| Formula | Space group | System | Method | Remark | Result |
|---|---|---|---|---|---|
| Rh4As4Te3Se | R3 | - | SCAN0 | - | volume per atom 18.6 Å³ per atom |
| ordered Mo0.5W2.5Si | P-4m2 | - | GGA-PBEsol | - | ΔEf -0.15 eV atom⁻¹ |
| ordered MoSe1.5Te0.5 | P-6m2 | Br_Te, 1 in 6 | DD-r2SCANH | doubtful | M_tot per cell 1 μB |
| Mg3Hf2TiN6 | C2/m | - | GGA-PBEsol | - | volume per atom 10.7 Å³ per atom |
| MgPd3Au3 | P63/m | (10-10)-oriented surface, 12.8 Å film | GGA-PBEsol | - | average DOS within approximately ±0.2 eV of the Fermi level 0.318 states/eV per atom |
| YScGa2N4 | P2/m | neutral Y vacancy, 32-atom cell, from the pure elements | GGA-PBEsol | - | defect formation enthalpy ΔHf 7.92 eV |
| Sc6InGaAl4N12 | Cm | - | r2SCAN meta-GGA | doubtful | electron effective mass 1.21 m0 |
| Fe2Pt2Pd5 | C2/m | (100)-oriented surface, 8.2 Å film | HISS | - | net magnetization 1.06 μB/atom |
| RuCoNiAl | I-4m2 | (100)-oriented surface, 3.6 Å film | r2SCAN meta-GGA | doubtful: it includes the strain energy of another functional's geometry | surface energy per unit area 2.30 J/m^2 |
| Fe7Rh | R-3m | - | r2SCAN meta-GGA | - | average DOS within approximately ±0.4 eV of the Fermi level 0.645 states/eV per atom; degree of spin polarisation around EF -52.44 %; maximum local spin moment 2.891 μB |
| ZrIrAl2 | Cmcm | - | GGA-PBEsol | - | ΔEf -0.78 eV atom⁻¹ |
| MgPd5Zn2 | I4/mmm | neutral V_Mg, 32-atom cell, from the pure elements | PET-OMAD-S (machine-learned potential) | - | defect formation enthalpy ΔHf 3.41 eV |
| MgIn2As2 | - | (10-10) film, about 10 Å thick (on the ordered crystal's own axes), with Tl for the outermost In | BEEF-vdW | - | workfunction 4.57 eV |
| In2GaP2Sb | Cm | (010)-oriented surface, 8.4 Å film | HSE06 hybrid DFT | - | surface energy per unit area 0.51 J/m^2 |
| Pt3AgCu4 | Pmm2 | - | r2SCAN meta-GGA | - | mass density 14.28 g cm⁻³; mean nearest-neighbor separation 2.571 angstrom; lattice constant a 2.717 angstrom; lattice parameter b 7.568 angstrom; unit cell dimension c 5.358 angstrom; Pt–neighbour distance averaged over the 12 closest atoms 2.704 angstrom |
| Ag2S3 | Fdd2 | - | r2SCAN meta-GGA | - | calculated bandgap 1.24 eV |
| MgCu2SiSe4 | Pmn21 | Re substituting for Si, 1 in 4 | MS-B86bl | doubtful: it includes the strain energy of another functional's geometry | ΔE_sub 3.27 eV |
| TiW2MoAl12 | Pmm2 | neutral O_i, 32-atom cell | LAK | - | average DOS within approximately ±0.4 eV of the Fermi level 0.277 states/eV per atom |
| Fe3RuZn12 | Amm2 | - | PET-OMat-S (machine-learned potential) | not the ground state | ΔEf -0.04 eV atom⁻¹ |
| Pd6AuAg | P4/mmm | Ni_Pd (next to 4 Ag and 8 Pd), 1 in 24 | r2SCAN meta-GGA | - | lattice constant a 3.943 angstrom; unit cell dimension c 7.919 angstrom; mean dopant–neighbour distance over the 12 closest atoms 2.754 angstrom; per-atom volume change ΔV/V0 -0.624 % |
| Zr2Ni2Au | P4/mbm | - | EAM (force field) | doubtful: it relaxed to a cell whose proportions differ from the given one's by over 8% | lowest q = 0 optical phonon frequency ν_opt (minus sign if imaginary) 57.64 cm-1 |
| K3Ir2O6 | R-3 | neutral V_Ir (site 1 of 3), 44-atom cell | optB88-vdW | doubtful: differences from other cells or methods may come from unequal k-meshes, smearings or other settings | maximum local spin moment 1.081 μB |
| ordered Ge0.5Si0.5O2 | P-421m | (001)-oriented surface, 5.6 Å film | r2SCAN meta-GGA | - | calculated Eg (direct) 3.904 eV |
| Cs2CaF4 | I4/mmm | (001)-oriented surface, 22.1 Å film | HSEsol | - | calculated Eg (direct) 7.018 eV |